{"formula": "polar orthorhombic (Pca21) HfO2 with Ce on 6.25% of the cation sites", "case": "(111) film at 0% biaxial strain, one quasi-random Hf30Ce2O64 cell, single domain, axis 1 the long one and 3 along the polarization as counted from fluorite", "xc": "DFT-PBEsol", "remark": "not checked against measurements", "e33 piezoelectric coefficient [C m⁻²]": -1.37, "e31 piezoelectric coefficient [C m⁻²]": -1.49, "e32 piezoelectric coefficient [C m⁻²]": -1.39, "e15 piezoelectric coefficient [C m⁻²]": -0.19, "e24 piezoelectric coefficient [C m⁻²]": 0.69}
{"formula": "Mg-Si co-doped wurtzite AlN with 8.33% Mg and 8.33% Si on the cation sites", "case": "single-domain (0001) epitaxial film, -3% biaxial strain, alloy modeled by one Al40Mg4Si4N48 SQS", "xc": "DFT (LDA)", "remark": "not checked against measurements", "e33 piezoelectric coefficient [C m⁻²]": 1.11, "e31 piezoelectric coefficient [C m⁻²]": -0.82, "e15 piezoelectric coefficient [C m⁻²]": -0.59, "effective piezoelectric stress coefficient e31,f of a clamped film [C m⁻²]": -1.12}
{"formula": "Mg-Hf co-doped wurtzite GaN with 8.33% Mg and 8.33% Hf on the cation sites", "case": "single-domain (0001) epitaxial film, +2% biaxial strain, alloy modeled by one Ga40Mg4Hf4N48 SQS", "xc": "DFT (r2SCAN)", "remark": "not checked against measurements", "e33 piezoelectric coefficient [C m⁻²]": 1.51, "e31 piezoelectric coefficient [C m⁻²]": -0.29, "e15 piezoelectric coefficient [C m⁻²]": -0.16, "effective piezoelectric stress coefficient e31,f of a clamped film [C m⁻²]": -0.80}
{"formula": "wurtzite GaN with Mg on 8.33% of the cation sites and Nb on 4.17% of the cation sites", "case": "stress-free, one quasi-random Ga42Mg4Nb2N48 cell, single domain", "xc": "DFT (r2SCAN)", "remark": "not checked against measurements", "e33 piezoelectric coefficient [C m⁻²]": 0.87, "e31 piezoelectric coefficient [C m⁻²]": -0.40, "e15 piezoelectric coefficient [C m⁻²]": -0.26, "effective piezoelectric stress coefficient e31,f of a clamped film [C m⁻²]": -0.64}
{"formula": "w-GaN:In with In at 33.3% of cation sites", "case": "σ = 0, monodomain, single SQS configuration, Ga32In16N48", "xc": "DFT (r2SCAN)", "remark": "not checked against measurements", "e33 piezoelectric coefficient [C m⁻²]": 0.91, "e31 piezoelectric coefficient [C m⁻²]": -0.48, "e15 piezoelectric coefficient [C m⁻²]": -0.33, "effective piezoelectric stress coefficient e31,f of a clamped film [C m⁻²]": -0.75}
{"formula": "polar Pca2₁ phase of ZrO2 with 12.5 cat.% Fe and compensating vacancies on 3.12% of O sites", "case": "zero stress, single Zr28Fe4O62 SQS, single domain, axis 1 ∥ long axis, axis 3 ∥ P (fluorite reference)", "xc": "DFT-PBEsol", "remark": "not checked against measurements", "e33 piezoelectric coefficient [C m⁻²]": -1.54, "e31 piezoelectric coefficient [C m⁻²]": -1.40, "e32 piezoelectric coefficient [C m⁻²]": -2.03, "e15 piezoelectric coefficient [C m⁻²]": -0.11, "e24 piezoelectric coefficient [C m⁻²]": 0.69}
{"formula": "noncentrosymmetric orthorhombic Pca2₁ polymorph of Hf0.5Zr0.5O2", "case": "biaxially strained (+2%) (001) film, one Hf16Zr16O64 special quasi-random supercell, monodomain state, direction 1 the long axis and direction 3 the polar axis, with P measured from fluorite", "xc": "r2SCAN+rVV10", "remark": "not checked against measurements", "e33 piezoelectric coefficient [C m⁻²]": -2.15, "e31 piezoelectric coefficient [C m⁻²]": -2.91, "e32 piezoelectric coefficient [C m⁻²]": -1.97, "e15 piezoelectric coefficient [C m⁻²]": -0.55, "e24 piezoelectric coefficient [C m⁻²]": 0.51}
{"formula": "HfO2 (polar orthorhombic, No. 29) doped with Gd and Nb on 3.12% and 3.12% of the cation sites respectively", "case": "zero stress, single Hf30GdNbO64 SQS, single domain, axis 1 ∥ long axis, axis 3 ∥ P (fluorite reference)", "xc": "DFT (r2SCAN)", "remark": "not checked against measurements", "e33 piezoelectric coefficient [C m⁻²]": -1.34, "e31 piezoelectric coefficient [C m⁻²]": -2.02, "e32 piezoelectric coefficient [C m⁻²]": -1.53, "e15 piezoelectric coefficient [C m⁻²]": -0.31, "e24 piezoelectric coefficient [C m⁻²]": 0.67}